First-principles data

Cl6 K1 Li1 Rh1 (P312) by HSE06 hybrid DFT → calculated VBM–CBM gap 1.27 eV
C4 Zr5 (R-3m) by r2SCAN meta-GGA → mean Bader charge on zirconium atoms 1.67 e, mean Bader charge on carbon atoms -2.09 e